First-principles data

## EuPd2Pt3 (P6/mmm)
r²SCAN results
formation energy: -0.6 eV per atom